With RPBE on r²SCAN geometries, we obtain for Mg_W substitutional defect in amorphous WN (average over sites) (remark: not checked against measurements; a learned potential made the glass; only 2 sites gave a value; sites were chosen for an easy hop of the host's atom) a vacancy binding energy, E_b, with a neighbouring W vacancy (positive if attractive) of 0.13 eV.

With r²SCAN+rVV10, we obtain for H2O adsorbed on a full inhibitor layer of methoxytrimethylsilane (bound by SiMe3(OMe) + H* → SiC3H9* + CH4O; 2.5 per nm²) on a-HfO₂ slab with 6.7 surface OH per nm² (1.19 nm² surface unit cell) (remark: one patch of a glass that a learned potential made) a μ_cell(after adsorption) − μ_cell(before adsorption), positive for the positive end outward of -0.01 e Å, a zero-point vibrational energy correction to E_ads of 0.11 eV and a harmonic entropy change of adsorption, ΔS_ads(250 °C, 1 bar) of -153 J/(mol K).

With ωB97M(2)//PBE0-D3(BJ), we obtain for the gas-phase reaction Ti(C5Me5)(OMe)3 + HF → TiF(OMe)3 + C5Me5H (remark: not checked against measurements; the barrier from the reactants' complex may be much higher) a Δ‡H (one step, 298 K, from separated reactants) of 83.5 kJ mol⁻¹.

With r²SCAN+rVV10, we obtain for a freestanding anatase-phase (I41/amd) TiO₂ nanosheet with (101) faces and 4 cation layers (2×1 surface unit cell, area 39 Å², HF adsorbed on both sides, 2 on each) (remark: not checked against measurements; sensitive to the arrangement of H) an abs(E_vac(top face) − E_vac(bottom face)) of 0.00 eV and an ionization energy shift with respect to the bare film (referenced to the bulk band edge, average of both faces) of 0.11 eV.

With transition-state theory with Eckart tunneling on ωB97M-V//ωB97X-D3(BJ), we obtain for the gas-phase reaction CH3C(O)OH + cyclo[NHSiH2NHSiH2] → CH3C(O)OSiH2NHSiH2NH2 (second reactant: a molecular model of a silazane ring of two Si; surface modeled: silicon nitride) (remark: not checked against measurements; a structure keeps a stray imaginary mode; overstated, as the saddle lies below the reactants) a log10 of the high-pressure-limit rate constant (cm³ molecule⁻¹ s⁻¹) at 100 °C of -12.1, a log10 of the high-pressure-limit rate constant (cm³ molecule⁻¹ s⁻¹) at 200 °C of -12.7, a log10 of the high-pressure-limit rate constant (cm³ molecule⁻¹ s⁻¹) at 300 °C of -13.0 and a log10 of the high-pressure-limit rate constant (cm³ molecule⁻¹ s⁻¹) at 400 °C of -13.3.

With transition-state theory on r²SCAN+rVV10, we obtain for isolated Cu(ads) at step B (triangular microfacet) of Au(111) (remark: this method missed its lab check on barriers) a per-path rate constant for adatom hopping on the terrace at 25 °C of 4.3e+10 s⁻¹ and a per-path rate constant for adatom hopping on the terrace at 100 °C of 9.8e+10 s⁻¹.

Calculations on CdI2-type vanadium(II) iodide with rev-vdW-DF2 (remark: open d shells are described poorly without a U) yield a shortest I-V interatomic distance of 2.833 Å.

Calculations on a single silicon adatom on the silicon/zirconium-terminated (001) face of CrB-structured ZrSi (unreconstructed surface) with DFT-r2SCAN (remark: not checked against measurements; this ideal face wouldn't be stable in equilibrium) yield an E_form^eff (T = 300 °C, vs. bulk crystal at exact stoichiometry) of -0.60 eV.

With scalar-relativistic r²SCAN, we obtain for the isolated neutral Na–W diatomic system (lowest-energy state found, ratio of the interatomic potential to the unscreened nuclear repulsion) (remark: not checked against measurements; lacks spin-orbit coupling, which matters here) a Coulomb screening factor for atoms 0.9 Å apart of 0.0111, a Coulomb screening factor for atoms 1 Å apart of 0.00815, a Coulomb screening factor for atoms 1.1 Å apart of 0.00595, a Coulomb screening factor for atoms 1.2 Å apart of 0.00428, a Coulomb screening factor for atoms 1.3 Å apart of 0.00311 and a Coulomb screening factor for atoms 1.4 Å apart of 0.00229.

With DFT-PBEsol, we obtain for wurtzite AlN with Zn on 8.33% of the cation sites and Zr on 8.33% of the cation sites ((0001) film at -1% biaxial strain, one quasi-random Al40Zn4Zr4N48 cell) (remark: not checked against measurements) a clamped static relative permittivity perpendicular to the c axis of 9.26 and a static dielectric constant along c at fixed strain of 12.25.

Calculations on a Ga dangling bond (backed by three N) with added OH near the interface of Al2SiO5 on GaN(0001) (0.8 Å into the GaN from interface 1, the Ga face, (0001), of GaN against Al2SiO5) with DFT-r2SCAN (remark: one site in one model; the site was built around H, so may be tight; a lower structure may be missing; the passivant also bonds to other atoms; not checked against measurements) yield a passivation reaction energy (negative if exothermic) exchanging atoms with O2 molecules and H2 molecules (Fermi level at mid-gap of GaN) of -2.83 eV and a passivation reaction energy (negative if exothermic) from H2O, releasing 1/2 H2 (Fermi level at mid-gap of GaN) of -0.35 eV.

With rev-vdW-DF2, we obtain for the decomposition of adsorbed Ti(N(CH₃)₂)Cl₂ to adsorbed TiCl₂ and N(CH₃)₂ species on the N/Ti-terminated (100) surface of TiN (remark: this method missed its lab check) a forward activation barrier from the adsorbed reactant of 1.64 eV.

Calculations on B on N's site next to interstitial H in h-BN in P63/mmc (at the measured lattice, charge -1, Cs symmetry, atom: the defect's H, with 2 B as neighbours) with DFT-r2SCAN yield a largest eigenvalue of the on-site force-constant matrix (all other atoms held fixed) of 21.8 eV/Å², a second-largest eigenvalue of the single-atom Hessian (all other atoms frozen) of 2.95 eV/Å², an on-site force constant along the softest direction (all other atoms fixed) of 2.11 eV/Å² and a harmonic ZPE(H) − ZPE(D) of 72 meV.

With LC-ωPBE-D3(BJ)/SMD//B3LYP-D4, we obtain for the aqueous reaction C6H18O3Si3 (SMILES C[Si]1(C)O[Si](C)(C)O[Si](C)(C)O1) + H2O → Si(OH)(CH3)2(OSi(CH3)2(OSi(OH)(CH3)2)) (1 mol dm⁻³ in pure water, undissociated forms, no explicit solvent) (remark: checked against only a few measurements) a change in Gibbs energy on reaction at 25 °C of 20.0 kJ mol⁻¹.

With r²SCAN-D4//ωB97X-D3(BJ), we obtain for the abstraction RhCl(PF₃)₂(g) + CH₃(g) → Rh(PF₃)₂(g) + CH₃Cl(g) (remark: the same calculation in ωB97M-V missed its lab check on transition metals' reaction enthalpies) an enthalpy of reaction at 298 K of 37.7 kJ mol⁻¹.

Calculations on the reaction cyclo[C(CH2CH3)CH2CHCHCHCH]* → PhEt* + H* on Mo(111) (PhEt: ethylbenzene) with harmonic transition-state theory on optB88-vdW//rev-vdW-DF2 (remark: the same calculation in rev-vdW-DF2 missed its lab check on barriers) yield a lg(k_fwd/s⁻¹) at 200 °C of 10.1, a lg(k_fwd/s⁻¹) at 300 °C of 10.6, a lg(k_fwd/s⁻¹) at 400 °C of 11.0 and a base-10 logarithm of the per-site reverse rate constant in s⁻¹ at 300 °C and unit coverages of 5.1.

Calculations on the reaction in which aqueous H₂O₂ retains its O–O bond while splitting the Ge–N bond of a Ge(OH)₃-NH₂ cluster mimicking an oxidized germanium nitride surface (explicit solvation by 3 further H2O, 1 mol dm⁻³ etchant, by an associative mechanism) with r²SCAN-D4/SMD//B3LYP-D4 (remark: this method missed its lab check) yield a Gibbs free energy of the reactant complex relative to the separated reactants at 25 °C of 3.0 kJ mol⁻¹, a relative Gibbs free energy of TS1 (Ge-O bond forming and 2 H transfers, 25 °C, separated reactants set to zero) of 23.3 kJ mol⁻¹, a ΔG for forming the first intermediate, an adduct, from the separate reactants at 25 °C of -26.2 kJ mol⁻¹, a relative free energy of TS2 at 25 °C (Ge-O bond formation, separated reactants taken as zero) of 11.1 kJ mol⁻¹, a relative free energy at 25 °C of the adduct formed as the second intermediate, with the sum of the isolated reactants set to zero of -1.4 kJ mol⁻¹ and a G(TS3, 3 H transfers) − ΣG(isolated reactants) at 25 °C of 5.3 kJ mol⁻¹.

Calculations on the reaction Ru(tmm)(CO)3 → C7H5O3Ru* + H* (by C-H scission; Ru(tmm)(CO)3 = tricarbonyl(trimethylenemethane)ruthenium) at a full inhibitor layer of butylphosphonic acid (bound by BuPO3H2 → PC4H10O3* + ½ H2; 5.4 per nm²) on bare W(110) (1.48 nm² cell) with optB88-vdW//r²SCAN+rVV10 (remark: not checked against measurements; from a constrained structure, not a true saddle; the inhibitors move aside, over an unknown barrier) yield a transition-state energy relative to the separated reactants of 4.75 eV, an activation barrier from the adsorbed state of 5.35 eV and a transition-state energy difference between the inhibited and uninhibited surfaces (inhibited − uninhibited, each at its best site) of 9.34 eV.

Calculations on wurtzite Al₀.₇₅Sc₀.₂₅N carrying Hf on the cation sublattice at 4.17% site occupancy and C on the anion sublattice at 4.17% site occupancy (cell and ions relaxed to zero stress, single Al₃₄Sc₁₂Hf₂C₂N₄₆ SQS cell) with r²SCAN+rVV10 yield a density of 3.757 g/cm³, an ω_eff,⊥ of the polar phonons (⊥ c) of 623 cm^-1 and an ω_eff,∥ of the polar phonons (∥ c) of 484 cm^-1.

With DFT-HSE06, we obtain for a ruthenium-on-tin substitution (Ru_Sn) in rutile stannic oxide in P4₂/mnm, #136 (remark: less sure for a partly filled d or f shell; the host's gap may be too narrow) a (1+/0) level relative to the valence band maximum of 1.34 eV and a donor ionization energy (1+/0) of 1.52 eV.

Calculations on gaseous TiCl4(OMe2)⁻ (doublet, anion of: tetrachloro(dimethyl ether)titanium) with ωB97X-D3(BJ) yield a minimum center–ligand bond length r(Ti–Cl) of 2.310 Å, a longest center-to-ligand Ti–Cl distance of 2.326 Å, a Ti–O interatomic distance of 2.321 Å, a narrowest Cl–Ti–Cl angle of 95 °, a largest ∠Cl–Ti–Cl of 122 ° and a minimum Cl-Ti-O angle of 81 °.

Calculations on an O atom (bonded to 2 In and 1 Ga at 1.91 to 2.12 Å) in low-density amorphous InGaZnO₄ (4.75 g/cm³) (sample 4, generated by quenching, no defect introduced) with LAK on r²SCAN geometries (remark: such values missed their lab check; a learned potential made the glass) yield a NQCC C_Q for ¹⁷O of 5.44 MHz.

With rev-vdW-DF2, we obtain for SiCl4 adsorbed on Si/Ti-terminated C54-TiSi2(131) (axes a < b < c) a vibrational zero-point energy change accompanying adsorption of 0.01 eV, a Bader net charge Q_ads of -0.12 e, a ΔΦ upon adsorption (1 adsorbate per 1.11 nm²) of -0.54 eV and a highest unscaled harmonic adsorbate frequency ω_max of 606 cm^-1.

With r²SCAN+rVV10, we obtain for SiMe3(NMe2) adsorbed on bare α-MoO3(010) (coverage 0.77 per nm², reacted: split into SiC4H12N (on O) and CH3O (with O from the surface, unbound), 1 Si-C bond opened) (remark: not checked against measurements; other products may be lower) a reactive adsorption energy from the gas (negative if exothermic) of -1.07 eV.